reaction Ru(acac)3* → Ru(acac)2* + acac* on Ru(0001) precovered with 0.6 acac per nm², 1.59 nm² cell, acac: acetylacetonate / RPBE//rev-vdW-DF2 (remark: the barrier may be too high, as the path starts above the reactants' lowest state; DFT didn't follow the whole path; the reactant is unbound in this method, so this means little) / E_TS − E_IS, with the adsorbed reactant as initial state: 0.38 eV
bond-breaking step that turns adsorbed SiH3Cl into adsorbed SiH2Cl plus hydrogen adatom on Ni/Si-terminated NiSi(111) / r2SCAN+rVV10//rev-vdW-DF2 (remark: the same calculation in rev-vdW-DF2 missed its lab check; the saddle is mainly another motion than the bond's breaking) / E_TS − E_IS, with the adsorbed reactant as initial state: 0.14 eV / transition-state level on the energy profile, with the gas-phase reactant as zero: -0.23 eV
MoOCl3* decomposition to MoCl3* + O* over Mo/N-terminated β-Mo2N(001) / rev-vdW-DF2 (remark: this method missed its lab check; it probably has a faster way to split) / E_TS − E_IS, with the adsorbed reactant as initial state: 1.77 eV / transition-state level on the energy profile, with the gas-phase reactant as zero: -3.90 eV
the reaction Mo(CH3NCH2)* → Mo* + CH3NCH2* on Mo(111) / RPBE//rev-vdW-DF2 / E_TS − E_IS, with the adsorbed reactant as initial state: 0.52 eV